When monoclinic ordered Sr0.5Ca0.5O2 (C2) (biaxially strained by -1.5% in the (001) plane) is calculated with LDA, the average volume per atom is 13.0 Å³ per atom.
We ran PBEsol on monoclinic K2NaH2F (Cm) and found that its average volume per atom is 18.2 Å³ per atom.
When trigonal Pd2Mg3 (P-3m1) is calculated with WC, the average volume per atom is 18.5 Å³ per atom.
When tetragonal ordered ZnS0.5Se0.5 (P-4m2) (biaxially strained by +1.6% in the (001) plane) is calculated with PBEsol, the average volume per atom is 21.0 Å³ per atom.